Compound; Space group; Case; lab value; Method; Remark; Result
ScSbS3; #11; -; -; r²SCAN+D3(BJ); -; bulk modulus 37 GPa
Ta4Mo; #87; -; -; PBEsol+DMFT; -; "largest lasting moment of a d shell in the paramagnet 0.051 μB; largest instantaneous moment of a d shell 1.700 μB; mass enhancement of the quasiparticles 1.011"
AgSbS2 (100) surface; #62; d_slab = 15.4 Å; -; PET-OMAD-S (machine-learned potential); -; surface energy 0.33 J/m²
Ba3Fe2InO9; P-3m1; neutral Ba vacancy (site 1 of 2), 30-atom cell; -; GGA-PBEsol; -; "density of states within about 0.4 eV of the Fermi level 0.283 states/eV per atom; spin polarisation near the Fermi level -23.74 %; net spin moment of the cell 13.51 μB; largest spin moment on one atom 2.461 μB"
MgCd2Hg2S5; I-4m2; -; -; LDA; -; hole mass (harmonic mean over directions) 0.234 m_e
ScZn2BiO6; #146; Cu replacing Zn (site 2 of 2), 1 out of 8; -; r²SCAN; -; "net spin moment of the cell 1 μB; largest spin moment on one atom 0.670 μB"
Ti4Mn3Rh; Pmmm; Cu substituting for Mn (site 1 of 2), 1 in 12; -; r²SCAN; doubtful; substitution energy 0.53 eV
Li2ZnSiS4; I-4; (100) surface, 5.5 Å film; -; PET-OMat-S (machine-learned potential); -; surface energy 0.47 J/m²
Pt2Si3; #194; W replacing Si (4-fold site), 1 out of 18; -; LDA; -; density of states within about 0.4 eV of the Fermi level 0.338 states/eV per atom
kagome-staircase Ni3V2O8; -; Mo replacing vanadium, 1 out of 4; -; GGA-PBEsol; -; "net spin moment of the cell 11 μB; largest spin moment on one atom 1.455 μB"
Ca2MgWO6 (010) surface; #14; d_slab = 11.1 Å; -; r²SCAN; -; calculated band gap 2.55 eV
Hf2IrCo2; -; (100) film, about 10 Å thick (on the ordered crystal's own axes); -; HSE; -; magnetic moment 0.47 μB per atom
RbScGeCl6; #149; -; -; r²SCAN; -; "lattice constant a 6.738 Å; lattice constant c 7.185 Å; density 2.444 g/cm³; mean distance to the nearest neighbour 2.607 Å; shortest distance between two atoms 2.502 Å"
TiPdNiAl (110) surface; #216; d_slab = 10.6 Å; -; vdW-DF-cx; -; work function 4.06 eV
vacancy-ordered double perovskite Cs2SnBr6 (111) surface; #225; d_slab = 6.2 Å; -; r²SCAN; -; "mean distance to the nearest neighbour 2.879 Å; distance between the film's outermost nuclei 3.036 Å; shortest distance between two atoms 2.633 Å"
ordered Rb0.5Na0.5PbAs (11-20) surface; #156; d_slab = 8.5 Å; -; HISS; -; electron affinity 2.89 eV
ZrO2; P42/nmc; -; band gap = 5.8 eV (tetragonal); GLLB-SC; -; "calculated widest gap near the Fermi level 7.213 eV; calculated gap between filled and empty levels 7.213 eV"
NiCu7Zn4; #2; Au replacing Cu (next to 7 Cu, 2 Ni and 3 Zn), 1 out of 14; -; HSE; -; density of states within about 0.4 eV of the Fermi level 0.246 states/eV per atom
ScAuGa; #187; neutral Sc vacancy (site 1 of 2), 36-atom supercell, elemental reference states; -; mBEEF; doubtful: it includes the strain energy of another functional's geometry; formation energy 2.78 eV
Ag2GeSbS4; Pmn21; -; -; HISS; -; calculated band gap 0.00 eV
Sr2CaAu; Pnma; -; -; GGA-PBEsol; without LO-TO splitting; highest zone-center phonon 178 cm⁻¹
Cu3In; #194; -; -; WC; -; density of states within about 0.2 eV of the Fermi level 0.324 states/eV per atom
La2RhPtP2 (11-20) surface; #187; d_slab = 8.3 Å; -; HSE; -; density of states within about 0.2 eV of the Fermi level 0.305 states/eV per atom
Ti3TaGe2Si6; #21; -; -; r²SCAN+SOC; -; density of states within about 0.4 eV of the Fermi level 0.269 states/eV per atom
LiBeN; #14; Ge replacing N, 1 out of 16; -; HISS; -; "calculated widest gap near the Fermi level 1.681 eV; calculated gap between filled and empty levels 1.681 eV; net spin moment of the cell 1 μB; largest spin moment on one atom 0.192 μB"
In2Si2O7; #227; Pb replacing In, 1 out of 8; -; r²SCAN+rVV10; doubtful: the moment doesn't fit the electron count, so bands are partly filled on this k-mesh; "net spin moment of the cell 0.779 μB; largest spin moment on one atom 0.178 μB"
Au8ZnAl2; P-1; (001) surface, 19.8 Å film; -; GGA-PBEsol; -; surface energy 1.10 J/m²
CaHgSn; -; (10-10) thin film, slab thickness of about 8 Å; -; HSE; -; work function 4.10 eV
Zr3TaSi2; #42; neutral Si vacancy, 36-atom supercell, elemental reference states; -; GGA-PBEsol; -; formation energy 4.01 eV
Cs2GeF2Br4; #139; -; -; HSE; -; calculated band gap 3.48 eV
W2TiMoS8; P3m1; V substituting for Mo, 1 in 4; -; rVV10; -; density of states within about 0.4 eV of the Fermi level 0.228 states/eV per atom
Ba2SrPd (010) surface; #71; d_slab = 9.1 Å; -; SG4; -; work function 2.23 eV